Computed values

[MS-B86bl] Rb2PtH6 (Fm-3m), Sr_Rb defect, substituted fraction x = 1/16 (remark: doubtful: the moment doesn't fit the electron count, so bands are partly filled on this k-mesh): net spin moment of the cell = 0.777 μB, largest spin moment on one atom = 0.024 μB
[GGA-PBEsol] monazite-type LaAsO4 (P21/c), neutral As vacancy, 24-atom cell: net spin moment of the cell = 1 μB, largest spin moment on one atom = 0.290 μB
[HSE12s] B2 MnPd (Pm-3m), Fe_Mn defect, substituted fraction x = 1/16 (remark: doubtful): net spin moment of the cell = 0.587 μB
[r²SCAN] HfSiC2 (P6_3mc), Al_Si defect (site 1 of 2), x_Al = 8.33% (remark: doubtful: the k-mesh, or the interpolation on it, may be too coarse): net spin moment of the cell = 0.374 μB, largest spin moment on one atom = 0.027 μB
[r²SCAN] Fe2IrCo2NiGa2 (P-4m2), neutral Ni_Ga defect, 32 atoms/cell (remark: doubtful): net spin moment of the cell = 38.63 μB
[r²SCAN+D3(BJ)-ATM] Y3CuGeS7 (P6_3), Cl_S defect (site 2 of 3), substituted fraction x = 1/28: net spin moment of the cell = 1 μB, largest spin moment on one atom = 0.232 μB
[LDA] InGaSTe (P-6m2), Bi_Te defect, substituted fraction x = 1/8 (remark: doubtful: the moment doesn't fit the electron count, so bands are partly filled on this k-mesh): net spin moment of the cell = 0.515 μB, largest spin moment on one atom = 0.097 μB
[TASK] full-Heusler Co2FeAl, Sn_Al defect, substituted fraction x = 1/8: net spin moment of the cell = 42.11 μB, largest spin moment on one atom = 3.100 μB
[r²SCAN+rVV10] Ti5Pt4NiGe5 (Cm), neutral V_Ti defect (site 1 of 5), 45 atoms/cell (remark: doubtful): net spin moment of the cell = 1.927 μB
[r²SCAN] UIrSn (P-62m), Fe substituting for Ir (next to 6 Sn and 3 U), 16.7% Fe (remark: doubtful: a reported test of magnetic order or of stability may not show what is said of it): net spin moment of the cell = 12.31 μB
[BEEF-vdW] Cu2Te2O5Cl2 (P-4), Br_Cl defect, substituted fraction x = 1/8 (remark: not the ground state): net spin moment of the cell = 7.998 μB, largest spin moment on one atom = 0.574 μB
[r²SCAN] PbBiO2F (P2_1/m), neutral V_F defect, 30 atoms/cell (remark: doubtful: the moment doesn't fit the electron count, so bands are partly filled on this k-mesh): net spin moment of the cell = 0.667 μB, largest spin moment on one atom = 0.050 μB
[SCAN+rVV10] LiBaInCl6 (P312), neutral Cl_i defect, 27 atoms/cell: net spin moment of the cell = 1 μB, largest spin moment on one atom = 0.475 μB
[GGA-PBEsol] Sr7TaO8 (I4/mmm), far pair (remark: doubtful): net spin moment of the cell = 0.237 μB, largest spin moment on one atom = 0.125 μB, interaction energy of the pair (negative for attraction) = -0.962 eV
[GGA-PBEsol] MgSc6SnN8 (P-42m), neutral V_N defect (next to 3 Sc and 1 Sn), 32 atoms/cell: net spin moment of the cell = 0.914 μB, largest spin moment on one atom = 0.090 μB
[rVV10] HfZrPtS6 (P3m1), neutral V_S defect (site 1 of 6), 36 atoms/cell (remark: doubtful: the moment doesn't fit the electron count, so bands are partly filled on this k-mesh): net spin moment of the cell = 1.131 μB, largest spin moment on one atom = 0.106 μB
[LDA] Ba2HfZrO6 (Fm-3m), neutral Hf interstitial, 40-atom cell (remark: doubtful: the moment doesn't fit the electron count, so bands are partly filled on this k-mesh): net spin moment of the cell = 1.778 μB, largest spin moment on one atom = 0.345 μB
[TM] MgNi2 (Fd-3m), Co substituting for Ni, 1 in 16 (remark: doubtful): net spin moment of the cell = 2.398 μB
[BEEF-vdW] CuFeSb (R3m), Co_Cu defect (8-fold site), substituted fraction x = 1/8 (remark: doubtful): net spin moment of the cell = 16.64 μB
[GAM] MgCdZn4Te6 (P1), neutral H_i defect, 36 atoms/cell: net spin moment of the cell = 0.955 μB, largest spin moment on one atom = 0.206 μB
[r²SCAN+D3(BJ)] Ca2Al2Se5 (P-3m1), neutral V_Se defect (6-fold site), 36 atoms/cell (remark: doubtful): net spin moment of the cell = 0.222 μB, largest spin moment on one atom = 0.005 μB
[GGA-PBEsol] Fr2LiAlF6 (P-3m1), Ba_Fr defect, substituted fraction x = 1/6 (remark: doubtful): net spin moment of the cell = 0.481 μB, largest spin moment on one atom = 0.028 μB
[GGA-PBEsol] sodium hydrogen sulfide (NaHS) (R3m), Sb_S defect, substituted fraction x = 1/12: net spin moment of the cell = 1 μB, largest spin moment on one atom = 0.062 μB
[AM05] ZrSi2O6 (C2/c), As_O defect (site 3 of 3), substituted fraction x = 1/24: net spin moment of the cell = 1 μB, largest spin moment on one atom = 0.657 μB
[r²SCAN] KSO4 (P-1), P substituting for O (site 4 of 4), 1 in 16: net spin moment of the cell = 1 μB, largest spin moment on one atom = 0.204 μB
[HSE] CrMnSe4, neutral V_Mn defect in a sheet, 36 atoms/cell: net spin moment of the cell = 24.94 μB, largest spin moment on one atom = 3.598 μB
[GGA-PBEsol] CsRb3Zn2Sn2 (Pm), Ga_Zn defect, substituted fraction x = 1/8 (remark: doubtful: the moment doesn't fit the electron count, so bands are partly filled on this k-mesh): net spin moment of the cell = 0.750 μB, largest spin moment on one atom = 0.082 μB
[r²SCAN+rVV10] Fe3B7O13Cl (R3c), neutral B vacancy (site 2 of 3), 48-atom cell: net spin moment of the cell = 27 μB, largest spin moment on one atom = 3.697 μB
[MS2] CsLiCdO2 (C2/m), neutral H_i defect, 30 atoms/cell (remark: doubtful): net spin moment of the cell = 0.185 μB, largest spin moment on one atom = 0.012 μB
[BEEF-vdW] Na2AgSbCl6 (R3), Mn substituting for Ag, 1 in 4: net spin moment of the cell = 4 μB, largest spin moment on one atom = 4.236 μB
[r²SCAN] K2H6PbO6 (R-3), In_Pb defect, substituted fraction x = 1/4: net spin moment of the cell = 1 μB, largest spin moment on one atom = 0.064 μB
[r²SCAN+rVV10] Ag2MnSnS4 (I-4), Sb substituting for Sn, 1 in 4: net spin moment of the cell = 0.946 μB, largest spin moment on one atom = 4.291 μB